Simulation summary

r²SCAN with HSE06 band edges gives strontium incorporated on the silicon sublattice in β-silicon carbide a zero phonon line (hole capture at charge 0) of 1.15 eV, a relaxation energy (hole capture at charge 0) of 0.22 eV, a mean phonon energy (hole capture at charge 0) of 76 meV, a lower bound on the Huang Rhys factor (hole capture at charge 0) of 2.8, a classical barrier to nonradiative capture (hole capture at charge 0) of 1.01 eV and an emission width at 300 K (hole capture at charge 0) of 0.32 eV.